DFT results

When Ir substituting for C in 4H-SiC (P6_3mc, No. 186) (4H structure, k site of the C sublattice, defect charge +1, 1e20 defects per cm³, phonon-carrier scattering excluded, isotropic average) is calculated with PBEsol (partly with r2SCAN force constants) + T-matrix and Boltzmann transport (remark: the same calculation in r2SCAN missed its lab check on dopants that give free carriers; from a small supercell, whose images affect the defect strongly), the lattice thermal conductivity at 300 K (with only the defect's mass change) is 125 W/(m K).

We ran PBEsol (partly with r2SCAN force constants) + T-matrix and Boltzmann transport on Al substituting for Ga in beta-Ga2O3 (C2/m, No. 12) (neutral defect on the tetrahedral Ga site, concentration 1 × 10²⁰ cm⁻³, directionally averaged) (remark: the same calculation in r2SCAN missed its lab check) and found that its lattice thermal conductivity at 300 K (with only the defect's mass change) is 16.5 W/(m K) and its lattice thermal conductivity at 300 K (with only the defect's force-constant change) is 16.8 W/(m K).

When interstitial Cu in wurtzite GaN (P63mc) (charge +1, no free-carrier scattering, averaged over directions) is calculated with r2SCAN + T-matrix and Boltzmann transport (remark: this method missed its lab check on dopants that give free carriers; the defect's scattering is probably a little low), the lattice thermal conductivity at 300 K (1e17 defects/cm³) is 240 W/(m K), the lattice thermal conductivity at 300 K (1e18 defects/cm³) is 234 W/(m K), the lattice thermal conductivity at 300 K (1e19 defects/cm³) is 199 W/(m K), the lattice thermal conductivity at 300 K (1e20 defects/cm³) is 108 W/(m K) and the lattice thermal conductivity at 300 K (1e21 defects/cm³) is 41.8 W/(m K).

When Se substituting for As in zinc blende BAs ([defect] = 1×10²⁰ cm⁻³, q = +1, ignoring scattering from mobile carriers) is calculated with HSE06 (partly with r2SCAN force constants) + T-matrix and Boltzmann transport (remark: the same calculation in r2SCAN missed its lab check on dopants that give free carriers), the lattice thermal conductivity at 300 K (with only the defect's mass change) is 1400 W/(m K) and the lattice thermal conductivity at 300 K (with only the defect's force-constant change) is 1010 W/(m K).

When S substituting for O in wurtzite BeO (P6_3mc, No. 186) (electrically neutral, 1x10^20 defects/cc) is calculated with HSE06 (partly with r2SCAN force constants) + T-matrix and Boltzmann transport (remark: the same calculation in r2SCAN missed its lab check), the lattice thermal conductivity at 300 K (perpendicular to c) is 221 W/(m K) and the lattice thermal conductivity at 300 K (along c) is 232 W/(m K).

When vanadium on a lattice site in diamond (C) (charge state q = 0, spin S = 1/2) is calculated with r2SCAN + T-matrix and Boltzmann transport (remark: this method missed its lab check; leaves out scattering by the defect's spin or reorientation; rough, as it's largely extrapolated to long waves; rough, as its electronic state depends on the k-points), the lattice thermal conductivity at 300 K (1e21 defects/cm³) is 140 W/(m K).

We ran PBEsol (partly with r2SCAN force constants) + T-matrix and Boltzmann transport on Br substituting for O in α-Al2O3 (R-3c, No. 167) (charge state +1, free-carrier scattering neglected, defect concentration 1 × 10²⁰ cm⁻³, directionally averaged) (remark: the same calculation in r2SCAN missed its lab check on dopants that give free carriers; the defect's scattering is probably a little low) and found that its lattice thermal conductivity at 300 K (free paths limited by boundaries to 20 nm) is 10.2 W/(m K), its lattice thermal conductivity at 300 K (free paths limited by boundaries to 100 nm) is 15.6 W/(m K) and its lattice thermal conductivity at 300 K (free paths limited by boundaries to 1000 nm) is 22.3 W/(m K).

We ran HSE06 (partly with r2SCAN force constants) + T-matrix and Boltzmann transport on Ce substituting for Al in wurtzite AlN (charge state +1, free-carrier scattering neglected, defect concentration 1 × 10²⁰ cm⁻³, directionally averaged) (remark: the same calculation in r2SCAN missed its lab check on dopants that give free carriers; the defect's scattering is probably a little low) and found that its lattice thermal conductivity at 300 K (free paths limited by boundaries to 20 nm) is 28.1 W/(m K), its lattice thermal conductivity at 300 K (free paths limited by boundaries to 100 nm) is 56.1 W/(m K) and its lattice thermal conductivity at 300 K (free paths limited by boundaries to 1000 nm) is 80.8 W/(m K).

We ran HSE06 (partly with r2SCAN force constants) + T-matrix and Boltzmann transport on Ir on a lattice site in diamond cubic Si (Fd-3m, No. 227) (1 × 10²⁰ cm⁻³ neutral defects, each with 1 unpaired spin) (remark: the same calculation in r2SCAN missed its lab check; leaves out scattering by the defect's spin or reorientation; rough, as its electronic state depends on the k-points) and found that its lattice thermal conductivity at 300 K (free paths limited by boundaries to 20 nm) is 12.2 W/(m K), its lattice thermal conductivity at 300 K (free paths limited by boundaries to 100 nm) is 21.1 W/(m K) and its lattice thermal conductivity at 300 K (free paths limited by boundaries to 1000 nm) is 27.5 W/(m K).

When Si on Al's site in zinc-blende AlP (F-43m) (charge +1, no free-carrier scattering) is calculated with r2SCAN + T-matrix and Boltzmann transport (remark: this method missed its lab check on dopants that give free carriers; the defect's scattering is probably a little low), the lattice thermal conductivity at 300 K (1e17 defects/cm³) is 106 W/(m K), the lattice thermal conductivity at 300 K (1e18 defects/cm³) is 106 W/(m K), the lattice thermal conductivity at 300 K (1e19 defects/cm³) is 103 W/(m K), the lattice thermal conductivity at 300 K (1e20 defects/cm³) is 89.3 W/(m K) and the lattice thermal conductivity at 300 K (1e21 defects/cm³) is 54.3 W/(m K).

We ran PBEsol (partly with r2SCAN force constants) + T-matrix and Boltzmann transport on Al substituting for Hf in monoclinic HfO2 (P2_1/c, No. 14) (charge state -1, free-carrier scattering neglected, defect concentration 1 × 10²⁰ cm⁻³, directionally averaged) (remark: the same calculation in r2SCAN missed its lab check on dopants that give free carriers; the defect's scattering is probably a little low; the host's anharmonic force constants fit less well than usual) and found that its lattice thermal conductivity at 300 K (free paths limited by boundaries to 20 nm) is 4.74 W/(m K), its lattice thermal conductivity at 300 K (free paths limited by boundaries to 100 nm) is 7.19 W/(m K) and its lattice thermal conductivity at 300 K (free paths limited by boundaries to 1000 nm) is 9.96 W/(m K).

When interstitial B in MgO (Fm-3m) (charge +3, no free-carrier scattering, 1e20 defects/cm³) is calculated with PBEsol (partly with r2SCAN force constants) + T-matrix and Boltzmann transport (remark: the same calculation in r2SCAN missed its lab check on dopants that give free carriers; the defect's scattering is probably a little low), the lattice thermal conductivity at 300 K (with only the defect's force-constant change, as if it had no mass) is 35.4 W/(m K).

When Pt substituting for Ga in zinc blende GaAs (F-43m, No. 216) ([defect] = 1×10²⁰ cm⁻³, q = -1, ignoring scattering from mobile carriers) is calculated with r2SCAN + T-matrix and Boltzmann transport (remark: this method missed its lab check on dopants that give free carriers; rough, as its electronic state depends on the k-points; sensitive to a small gap between the defect's levels), the lattice thermal conductivity at 300 K (with only the defect's mass change) is 25.8 W/(m K).

We ran r2SCAN + T-matrix and Boltzmann transport on Ga on In's site in wurtzite InN (P63mc) (neutral, 1e20 defects/cm³, averaged over directions) (remark: this method missed its lab check) and found that its lattice thermal conductivity at 300 K (free paths limited by boundaries to 20 nm) is 10.6 W/(m K), its lattice thermal conductivity at 300 K (free paths limited by boundaries to 100 nm) is 24.4 W/(m K) and its lattice thermal conductivity at 300 K (free paths limited by boundaries to 1000 nm) is 48.4 W/(m K).

We ran HSE06 (partly with r2SCAN force constants) + T-matrix and Boltzmann transport on interstitial Cu in wurtzite ZnO (P63mc) (charge +1, no free-carrier scattering, 1e20 defects/cm³, averaged over directions) (remark: the same calculation in r2SCAN missed its lab check on dopants that give free carriers; the defect's scattering is probably a little low) and found that its lattice thermal conductivity at 300 K (with only the defect's force-constant change, as if it had no mass) is 36.0 W/(m K).

When Sb substituting for B in zinc blende BP (neutral charge state) is calculated with HSE06 (partly with r2SCAN force constants) + T-matrix and Boltzmann transport (remark: the same calculation in r2SCAN missed its lab check; rough, as it's largely extrapolated to long waves; rough, as its electronic state depends on the k-points), the lattice thermal conductivity at 300 K (1e21 defects/cm³) is 33.0 W/(m K).

When zinc blende InP (F-43m, No. 216) is calculated with PBEsol (partly with r2SCAN force constants) + Boltzmann transport (3- and 4-phonon scattering) (remark: only informally compared with measurements), the lattice thermal conductivity at 300 K (isotopically pure) is 51.7 W/(m K).

When H substituting for N in cubic BN (charge state -2, off-site H (interstitial–vacancy-like), free-carrier scattering neglected, defect concentration 1×10²⁰ cm⁻³) is calculated with PBEsol (partly with r2SCAN force constants) + T-matrix and Boltzmann transport (remark: the same calculation in r2SCAN missed its lab check on dopants that give free carriers; the defect's scattering is probably a little low; from a small supercell, whose images affect the defect strongly; rough, as a distortion around the defect is nearly unstable), the lattice thermal conductivity at 300 K (free paths limited by boundaries to 20 nm) is 54.0 W/(m K), the lattice thermal conductivity at 300 K (free paths limited by boundaries to 100 nm) is 122 W/(m K) and the lattice thermal conductivity at 300 K (free paths limited by boundaries to 1000 nm) is 214 W/(m K).

We ran PBEsol (partly with r2SCAN force constants) + T-matrix and Boltzmann transport on Cu substituting for Al in zinc blende AlAs ([defect] = 1×10²⁰ cm⁻³, q = -2, ignoring scattering from mobile carriers) (remark: the same calculation in r2SCAN missed its lab check on dopants that give free carriers) and found that its lattice thermal conductivity at 300 K (with only the defect's mass change) is 54.6 W/(m K).

We ran HSE06 (partly with r2SCAN force constants) + T-matrix and Boltzmann transport on C substituting for In in zinc blende InAs ([defect] = 1×10²⁰ cm⁻³, q = +1, ignoring scattering from mobile carriers) (remark: the same calculation in r2SCAN missed its lab check on dopants that give free carriers; from a small supercell, whose images affect the defect strongly) and found that its lattice thermal conductivity at 300 K (with only the defect's mass change) is 21.2 W/(m K).

When Mg substituting for Ga in zinc blende GaSb ([defect] = 1×10²⁰ cm⁻³, q = -1, ignoring scattering from mobile carriers) is calculated with r2SCAN + T-matrix and Boltzmann transport (remark: this method missed its lab check on dopants that give free carriers), the lattice thermal conductivity at 300 K (with only the defect's mass change) is 32.8 W/(m K).

We ran r2SCAN + T-matrix and Boltzmann transport on As substituting for Ga in ZnInGaO4 (R3m, No. 160) (ordered structure, neutral defects, concentration 1 × 10²⁰ cm⁻³, directionally averaged) (remark: this method missed its lab check; the real, disordered material conducts heat much less well; rough, as an atom is too loosely held to be harmonic) and found that its lattice thermal conductivity at 300 K (with only the defect's mass change) is 24.8 W/(m K) and its lattice thermal conductivity at 300 K (with only the defect's force-constant change) is 16.8 W/(m K).

We ran PBEsol (partly with r2SCAN force constants) + T-matrix and Boltzmann transport on Na substituting for Si in beta-Si3N4 (P6_3/m, No. 176) (charge state -3, free-carrier scattering neglected, defect concentration 1 × 10²⁰ cm⁻³, directionally averaged) (remark: the same calculation in r2SCAN missed its lab check on dopants that give free carriers; the defect's scattering is probably a little low; this method makes the pure crystal's conductivity far too high) and found that its lattice thermal conductivity at 300 K (free paths limited by boundaries to 20 nm) is 14.0 W/(m K), its lattice thermal conductivity at 300 K (free paths limited by boundaries to 100 nm) is 22.8 W/(m K) and its lattice thermal conductivity at 300 K (free paths limited by boundaries to 1000 nm) is 33.8 W/(m K).